Computed values

## trigonal Pb2GeSe3 (P-3m1), +2.4% shear strain between [0001] and [1-100]
GGA-PBEsol results
strain energy per atom: 2.457 meV per atom
σ_shear: 1.249 GPa

## cubic hafnium indium nitride HfIn3N4 (Pm-3m)
GGA-PBE results
theoretical energy gap: 0.00 eV

## Bi2ScAlO6 (P4/mmm)
r²SCAN results
remark: doubtful
directional harmonic mean hole mass ⟨1/m_h*⟩⁻¹: 1.322 mₑ

## Cu
PW91 results
DOS within ~0.2 eV of E_F: 0.296 states/eV per atom
average Fermi velocity: 10.98 10⁵ m/s